## ZrSc2Ba3O9 [P-3m1], point defect Ti_Sc, on 1 of 4 sublattice sites
r²SCAN results
DOS within ~0.4 eV of E_F: 0.530 states/eV per atom
spin polarisation in the vicinity of the Fermi level: -54.26 %
total magnetic moment per cell: 2.992 Bohr magnetons
maximum site-projected spin moment: 0.355 Bohr magnetons

## AlIn6P7 [C2], point defect Si_In (site 3 of 3), on 1 of 12 sublattice sites
HSE results
remark: doubtful: it includes the strain energy of another functional's geometry
substitutional energy: 1.7 eV

## AlPS3Se [P1], point defect As_S (site 2 of 3), on 1 of 18 sublattice sites
r²SCAN results
total magnetic moment per cell: 1 Bohr magnetons
maximum site-projected spin moment: 0.374 Bohr magnetons

## Ga5InAg [P4/mmm], point defect Pd_Ag, on 1 of 8 sublattice sites
r²SCAN+SOC results
remark: doubtful: it includes the strain energy of another functional's geometry
substitutional energy: -1.3 eV

## MoAl [P4/nmm]
HSEsol results
theoretical E_g: 0.0 eV

## IrAsTe [P21/c], (100) surface, 12.4 Å film
GGA-PBEsol results
surface formation energy: 0.8 J m-2

## Ni8N [Fm-3m]
GGA-PBEsol results
frequency of the lowest Γ-point optical mode (negative values denote imaginary frequencies): 114.8 cm-1

## InZn2Mg3, (110) thin film, slab thickness of about 9 Å, indexed in the ordered cell, Mg atoms nearest the surface replaced with Li
r²SCAN results
vacuum work function: 3.7 eV

## Mg3CdZn2O6 [Pmm2], Cu substituting for Zn (site 1 of 2), 1 in 8
r²SCAN results
total magnetic moment per cell: 1 Bohr magnetons
maximum site-projected spin moment: 0.673 Bohr magnetons

## rhombohedral Po
DFT-LDA results
remark: doubtful
DOS within ~0.2 eV of E_F: 0.562 states/eV per atom
average v_F: 16.53 10⁵ m/s

## CoMnGe [P-62m], (10-10)-oriented surface, 5.3 Å thin film
r²SCAN results
magnetic moment per atom: 1.7 μB/atom

## Au6Ca2Sb [P-3m1]
SevenNet-l3i5 (machine-learned potential) results
enthalpy of formation: -0.5 eV per atom

## Ga5InTeSe5 [Cm], isolated sheet, layer number N = 1
PBEsol+D3 results
remark: doubtful
ionization energy: 5.4 eV

## Al3RhIr2Zr3 [P31m]
DFT-LDA results
DOS within ~0.4 eV of E_F: 0.587 states/eV per atom

## Rh2B [Pnnm], (001)-oriented surface, 7.9 Å thin film
GGA-PBEsol results
vacuum work function: 5.2 eV

## Mn2SCl2 [C2/m]
HSE06+SOC results
theoretical widest band gap in the vicinity of the Fermi level: 3.852 eV
theoretical energy gap between occupied and unoccupied states: 3.852 eV
maximum site-projected spin moment: 4.505 Bohr magnetons
maximum on-site orbital magnetic moment (absolute value): 0.001 Bohr magnetons

## Pb6Se5Te [P-3m1], (10-10)-oriented surface, 7.5 Å thin film
r²SCAN results
E_vac − E_CBM: 4.1 eV

## Sr2HfBiO6 [P21/c], (010) surface, 11.9 Å film
WC results
E_vac − E_CBM: 3.8 eV

## Y3Ga2Ge2 [C2/m]
r²SCAN+D3(BJ) results
DOS within ~0.4 eV of E_F: 0.500 states/eV per atom

## SrCaNF [R3m], (11-20) surface, 10.8 Å film
PET-MAD-S 1.6 (machine-learned potential) results
surface formation energy: 1.1 J m-2

## CdHg4Se5 [I-4]
BEEF-vdW results
V/N: 32 Å3/atom

## Ga2CaO4 [Fd-3m], point defect Na_Ca, on 1 of 4 sublattice sites
optB86b-vdW results
remark: doubtful: it includes the strain energy of another functional's geometry
substitutional energy: 4.6 eV

## TlYP2Se6 [P2_1]
B3LYP results
theoretical widest band gap in the vicinity of the Fermi level: 2.667 eV
theoretical energy gap between occupied and unoccupied states: 2.667 eV

## V4C2Si [Cmcm]
r²SCAN results
a-axis length: 3.037 angstrom
unit cell dimension b: 9.735 angstrom
unit-cell parameter c: 10.28 angstrom

## Al6IrLa [P4/mmm], point defect Y_La, on 1 of 4 sublattice sites
optB88-vdW results
remark: doubtful: it includes the strain energy of another functional's geometry
substitutional energy: 0.5 eV

## In2Al3P4Sb [Cm], (010) surface, 6.1 Å film
HSE results
theoretical E_g: 1.1 eV

## SnPdBa [P2_13], point defect H_i^×, 24 atoms/cell
vdW-DF3-opt2 results
DOS within ~0.4 eV of E_F: 0.423 states/eV per atom

## PdSe2 [Pa-3], In substituting for Pd, 1 in 8
r²SCAN results
substitutional energy: -0.1 eV

## CuRu5Mo2 [Amm2]
HSE results
theoretical E_g: 0.0 eV

## Sn2NiCu2Ag3 [P-4m2], point defect Au_Ni, on 1 of 4 sublattice sites
DFT-LDA results
DOS within ~0.4 eV of E_F: 0.338 states/eV per atom

## In3TlSc4Se8 [R-3m]
GGA-PBEsol results
V/N: 24 Å3/atom

## AgPt5Mg6, (001) thin film, t_film ≈ 14 Å, surface ∥ parent {101}_tet, In replacing the outermost Mg
HSE results
theoretical E_g: 0.0 eV